Calculated properties

## low-density non-crystalline InGaZnO<sub>4</sub> (mass density 5.53 g/cm³), In atom (bonded to 5 O; 2.78 Å from the defect) at interstitial H (charge -1; as a hydroxyl; nearest metals Ga at 2.4 Å, In at 2.8 Å, In at 2.8 Å, Ga at 2.9 Å and Zn at 2.9 Å)
HSE06 on r2SCAN geometries results
remark: such values missed their lab check, which had only other elements; a learned potential made the glass; it may ionize in a larger cell; metals trap two of the electrons, and in HSE06 such forms are almost never as stable as charge +1; includes a lasting rearrangement of the glass
¹¹⁵In C_Q: -284 MHz

## amorphous 4:2:3 indium-gallium-zinc oxide, In atom (bonded to 6 O; 3.92 Å from the defect) at an O vacancy holding one H (charge +1; as H on metal; the missing O was bonded to 1 In, 1 Ga and 1 Zn; nearest metals Ga at 1.8 Å, In at 2.1 Å, Zn at 2.4 Å, In at 3.2 Å and Zn at 3.3 Å)
r²SCAN results
remark: such values missed their lab check, which had only other elements; a learned potential made the glass
¹¹⁵In C_Q: 188 MHz
quadrupolar asymmetry parameter η<sub>Q</sub>: 0.78

## amorphous 2:1:1 indium-gallium-zinc oxide, In atom (bonded to 4 O at 2.04 to 2.11 Å), defect-free, melt-quenched sample 6
r2SCAN with semicore states results
remark: such values missed their lab check, which had only other elements; a learned potential made the glass
¹¹⁵In C_Q: 127 MHz

## amorphous indium-gallium oxide (2:1 In:Ga), In atom (bonded to 5 O; 3.12 Å from the defect) at an O vacancy holding one H (charge +1; as H on metal; the missing O was bonded to 2 In and 1 Ga; nearest metals In at 2.0 Å, In at 2.1 Å, Ga at 2.8 Å, In at 3.1 Å and Ga at 3.2 Å)
r²SCAN results
remark: such values missed their lab check, which had only other elements; a learned potential made the glass; includes a lasting rearrangement of the glass
¹¹⁵In C_Q: 143 MHz
quadrupolar asymmetry parameter η<sub>Q</sub>: 0.59